Simulation summary

1. FrIBr (I4/mmm): DFT-r2SCAN net magnetization 0.00 μ_B/atom
2. Na₉Sm₆NbO₁₆ (P4̄2m): DFT-HSE06 enthalpy of formation -2.65 eV atom⁻¹
3. K₂Mn₅Cl₁₂ (P2/m): r²SCAN+U+rVV10 (remark: the magnetic order is undecided) highest magnetic moment on any atom 4.53 μB, μ_0M_s 0.55 T, lowest energy among non-FM spin configurations, referenced to FM 0.0 meV per magnetic atom
4. Rb2U3O9 (Pmmm): DFT-r2SCAN enthalpy of formation -3.18 eV atom⁻¹
5. Cs4CuO4 (P-1): DFT-r2SCAN (remark: the magnetic order is undecided) highest magnetic moment on any atom 1.01 μB, μ_0M_s 0.16 T, lowest energy among non-FM spin configurations, referenced to FM 1 meV per magnetic atom
6. Ba2BiSbO6 (R-3): DFT-r2SCAN calculated Eg (direct) 3.32 eV
7. TiVC₂ (I4₁/amd): DFT-r2SCAN shear modulus 217 GPa, tensile modulus 521 GPa
8. PtSnO₄ (I4₁md): DFT-r2SCAN enthalpy of formation -1.23 eV atom⁻¹
9. FeRhSn (F4̄3m): DFT-PBE mean atomic volume 18.5 Å³ per atom
10. MnFeB (C2/m): DFT-r2SCAN mean atomic volume 9.4 Å³ per atom
11. Sb₄Te₂Se (R3̄m): DFT-PBE mean atomic volume 31.9 Å³ per atom
12. molybdenum trifluoride (P6₃/mcm), bands: r2scan: constrained RPA (on r²SCAN's bands without spin) cRPA Hubbard U for the frontier d bands 5.8 eV, JH (cRPA, frontier d bands) 0.43 eV, U_cRPA/W for the frontier d states 3.51, ion-to-ion electron-transfer cost over the orbitals' spread due to hopping 4.53
13. gallium suboxide (P3̄m1): r²SCANh calculated energy band gap 0.00 eV
14. Cr₂MnB₃ (Cmcm): DFT-PBE mean atomic volume 8.3 Å³ per atom
15. InSnCl₃ (Cmcm): DFT-HSE06 calculated Eg (direct) 2.75 eV
16. CsLaIrO₆ (P312): DFT-r2SCAN calculated Eg (direct) 0.08 eV